Calculations on an ordered alloy with Ti substituting for 1 of 16 Si atoms in silicon (space group Fd-3m, no. 227) (F-43m Si₁₅Ti cell, zero net charge, [111] tensile loading, transverse and shear stresses relaxed) with r2SCAN yield a lateral strain ε_lat parallel to [1-10] at 1% axial extension of -0.2 %, a lateral strain ε_lat parallel to [1-10] at 2.5% axial extension of -0.6 %, a lateral strain ε_lat parallel to [1-10] at 5% axial extension of -1.1 %, a lateral strain ε_lat parallel to [1-10] at 7.5% axial extension of -1.6 %, a lateral strain ε_lat parallel to [1-10] at 10% axial extension of -2.1 % and a lateral strain ε_lat parallel to [1-10] at 12.5% axial extension of -2.5 %.
With TASK on r2SCAN geometries, we obtain for Ge (Fd-3m) with Sb on 1.85% of the Ge sites (8.1×10²⁰ cm⁻³) (periodic array of neutral dopants, at the undoped r2SCAN lattice, no spin-orbit coupling, conduction band edge taken at L) (remark: the same calculation in HSE06 missed its lab check; the sampled k-points may miss some valleys) an optical bandgap increase of the undoped host with as many excess electrons in a homogeneous neutralizing background of 0.564 eV, an optical effective mass of the undoped host with the same number of electrons added in a jellium background of 0.170 m_e and an unscreened plasma energy ħω_p of the undoped host at the same electron density in jellium of 2.56 eV.
Calculations on Ag interstitial migration in hexagonal Ti₂AlC (space group P6₃/mmc, no. 194) with PBEsol on r2SCAN geometries (remark: not checked against measurements) yield a migration barrier within the (001) plane of 0.29 eV, an upper bound on the migration barrier for three-dimensional diffusion of 7.80 eV and a solution energy at the highest saddle point, relative to bulk Ag of 1.43 eV.
With RPBE on rescaled r2SCAN geometries, we obtain for a free-standing 1.82 nm thick (110) film of WSi2 (space group I4/mmm) (8 atomic layers) (remark: not checked against measurements) an energy per atom relative to the bulk crystal at 0 K of 0.201 eV atom⁻¹ and an excess energy normalized by the nominal surface area at 0 K of 2.14 J/m².
Calculations on the reaction Hf* + 4 F* + 3 HBr(g) → Hf vacancy + HfFBr3(g) + 3 HF(g) at a top Hf atom (originally bonded to 6 F) on glassy HfOF₂ (1.39 nm² supercell) with r2SCAN+rVV10 (remark: this method missed its lab check on which materials etch; one site of one small amorphous model) yield a net reaction energy per atom removed of 3.51 eV.
Calculations on a vacancy of O next to interstitial H in HfSiO4 (space group I41/amd) (charge -2, spin 1/2, about C1 symmetry) with PBEsol on HSE06 geometries yield a net unpaired spin on all hydrogen atoms combined of 0.11 electrons, a net unpaired spin on all hafnium atoms combined of 0.53 electrons, a net unpaired spin on all oxygen atoms combined of 0.25 electrons and a net unpaired spin on all silicon atoms combined of 0.11 electrons.
With r2SCAN+rVV10//rev-vdW-DF2, we obtain for Si2 adsorbed on Si-terminated NiSi2(111) (remark: the same calculation in rev-vdW-DF2 missed its lab check; an adsorbate's atoms are at most weakly bonded to each other; some starts fell apart, so it may be short-lived) an E_form using SiH₄ gas and H₂ gas as references of 0.88 eV.
With HSE06, we obtain for interstitial O in non-crystalline In-Ga oxide of metal ratio In:Ga = 1:2 (remark: a learned potential made the glass; not checked against measurements, and a related check on crystals missed) a standard deviation of the (0/-2) charge transition level over sites of 0.19 eV and a standard deviation across defect sites of the 0/-2 thermodynamic transition level measured from the valence band edge of 0.21 eV.
Calculations on a surface O atom (bonded to 2 Si; 1.7 Å below the surface's top heavy atom; one of 4 alike) of (101) face of alpha-cristobalite (SiO₂) bearing 4.9 silicon-bonded CH₃ groups per square nanometer with r2SCAN on r2SCAN+rVV10 geometries yield a ground-state Bader charge of O of -1.62 e and a Q_Bader of O (final state, incl. core-hole charge) of -0.89 e.
Calculations on an O atom (neighbours Ga at 1.89 Å (which has 4 O), Ga at 1.91 Å (5 O), Zn at 2.04 Å (4 O), In at 2.42 Å (5 O)) in low-density a-InGaZnO₄ (ρ = 5.24 g/cm³) (pristine, quenched model 2) with LAK ΔSCF on r2SCAN geometries (remark: not checked against measurements; a learned potential made the glass) yield a ΔEB(O 1s) with respect to the pristine-film O average of 0.71 eV.
Calculations on Hf5Ir3 (space group P63/mcm) (r2SCAN structure) with r2SCAN + spin-orbit coupling yield a (ρ₀λ)_a, constant mean free path of 38.8 ×10⁻¹⁶ Ω m², a product of bulk resistivity and electron mean free path for current along c, with constant mean free path of 15.0 ×10⁻¹⁶ Ω m² and a resistivity × mean free path (constant MFP, based on direction-averaged conductivity) of 25.3 ×10⁻¹⁶ Ω m².
Calculations on N on O's site in amorphous In-Ga oxide (In:Ga = 3:1) (at an O site originally bonded to Ga at 1.81 Å, Ga at 1.99 Å, In at 2.10 Å) with r2SCAN (remark: a learned potential made the glass; not checked against measurements, and a related check on crystals missed; one site in one model; includes a lasting rearrangement of the glass) yield a reaction energy ΔE for V_O (charge 0) + ½N₂ → filled site (charge -1) with EF at the conduction band minimum (negative if favourable) of 0.76 eV and a reaction energy ΔE for V_O (charge +2) + ½N₂ → filled site (charge -1) with EF at the conduction band minimum (negative if favourable) of 1.43 eV.